{"formula": "WSe3", "sg": "P21/c", "xc": "PBEsol", "remark": "doubtful: the gap is so narrow that the bands may be inverted", "harmonic average of the effective mass of holes over crystal directions [mₑ]": 0.587}
{"formula": "Pb2ZrTiO6", "sg": "Pmm2", "case": "+2.4% biaxial strain in the (010) plane", "xc": "r2SCAN+rVV10", "remark": "doubtful", "harmonic average of the effective mass of holes over crystal directions [mₑ]": 0.599}
{"formula": "SnPbO2", "sg": "P4mm", "xc": "rev-vdW-DF2", "harmonic average of the effective mass of holes over crystal directions [mₑ]": 1.930}
{"formula": "AlLaSc2O6", "sg": "R3", "xc": "LDA", "harmonic average of the effective mass of holes over crystal directions [mₑ]": 1.981}
{"formula": "HfGeO4", "sg": "I-4m2", "xc": "MS2", "harmonic average of the effective mass of holes over crystal directions [mₑ]": 3.485}
{"formula": "Cd2PbS3", "sg": "Cc", "case": "-3.6% strain along the [010] axis, no transverse cell relaxation", "xc": "RPBE", "remark": "doubtful", "harmonic average of the effective mass of holes over crystal directions [mₑ]": 0.997}
{"formula": "Al2O3", "sg": "Pna21", "case": "(001) plane strained biaxially by +2%", "xc": "PBEsol", "harmonic average of the effective mass of holes over crystal directions [mₑ]": 1.339, "strain energy Es [meV per atom]": 9.368, "mean in-plane normal stress in the tension-positive convention [GPa]": 8.126}
{"formula": "Zn4TeSSe2", "sg": "P3m1", "case": "(0001) plane strained biaxially by +2%", "xc": "r2SCAN", "harmonic average of the effective mass of holes over crystal directions [mₑ]": 0.326, "strain energy Es [meV per atom]": 7.104, "mean in-plane normal stress in the tension-positive convention [GPa]": 2.420}
{"formula": "ordered Ge0.5Si0.5O2", "sg": "C2221", "xc": "PBE", "harmonic average of the effective mass of holes over crystal directions [mₑ]": 2.647}
{"formula": "Zr2HfO6", "sg": "C2", "case": "uniaxial strain ε = -1% along [001]", "xc": "PW91", "remark": "doubtful", "harmonic average of the effective mass of holes over crystal directions [mₑ]": 2.171}
{"formula": "In2AlScO6", "sg": "R3", "case": "+2.4% biaxial strain parallel to (10-10), zero out-of-plane strain", "xc": "r2SCAN", "remark": "doubtful", "harmonic average of the effective mass of holes over crystal directions [mₑ]": 2.692}
{"formula": "Ca3P2", "sg": "P-3m1", "case": "+2% strain along the [11-20] axis, no transverse cell relaxation", "xc": "LDA", "harmonic average of the effective mass of holes over crystal directions [mₑ]": 0.397, "strain energy Es [meV per atom]": 2.741, "uniaxial stress (tension positive) [GPa]": 1.786}